According to DFT (PBE), AuCo2Sn (P-6m2) has a density of states within about 0.4 eV of the Fermi level of 1.080 states/eV per atom, a spin polarisation near the Fermi level of -56.83 % and a largest spin moment on one atom of 1.193 μB.
According to DFT (PBEsol), face-centered cubic Zr has a density of states within about 0.4 eV of the Fermi level of 1.417 states/eV per atom, a Drude plasma energy (mean over directions) of 6.883 eV and a resistivity times mean free path, ρλ (mean over directions) of 5.687 10⁻¹⁶ Ω m².
At the DFT-LDA level, Sr2Ag5Zn5 (P6mm) (remark: doubtful) shows a density of states within about 0.4 eV of the Fermi level of 0.485 states/eV per atom.
According to DFT (PBE), Li2Pd7Pt5Cd2 (I-42m) has a density of states within about 0.4 eV of the Fermi level of 0.781 states/eV per atom.
At the DFT (PBE) level, a neutral N vacancy (site 4 of 4) in TiMoN2 (P3m1) (32-atom cell) shows a density of states within about 0.4 eV of the Fermi level of 0.543 states/eV per atom.
At the rev-vdW-DF2 level, Fe at the Nb position in NbSSe (P-3m1, No. 164) (1/8 substitution) (remark: doubtful) shows a density of states within about 0.4 eV of the Fermi level of 0.489 states/eV per atom.
According to DFT (PBEsol), Zr at the Hf position in HfTi2NbN4 (C2/m, No. 12) (dopant: Zr, 16.7%) has a density of states within about 0.4 eV of the Fermi level of 0.388 states/eV per atom.
At the DFT (PBEsol) level, a neutral Si interstitial in CoSi2 (R-3m) (under -2.25% of biaxial strain in the (111) plane, 24-atom cell) shows a density of states within about 0.4 eV of the Fermi level of 0.218 states/eV per atom.
According to r2SCAN meta-GGA, the neutral Hf vacancy (6-fold site) in Hf3Ge2 (P4/mbm, No. 127) (30-atom supercell) has a density of states within about 0.4 eV of the Fermi level of 0.595 states/eV per atom.
At the DFT (PBE) level, the neutral W vacancy (next to 4 Ge and 6 Si) in W3Ge2Si4 (Fmm2, No. 42) (27-atom supercell) shows a density of states within about 0.4 eV of the Fermi level of 0.198 states/eV per atom.
According to DFT (PBEsol), Hg substituting for Al (next to 8 Al, 2 Nb and 2 Ta) in TaNbAl6 (C2/m) (1 in 36) has a density of states within about 0.4 eV of the Fermi level of 0.190 states/eV per atom.
According to revPBE, Ti2CN (R-3m, No. 166) has a density of states within about 0.4 eV of the Fermi level of 0.317 states/eV per atom.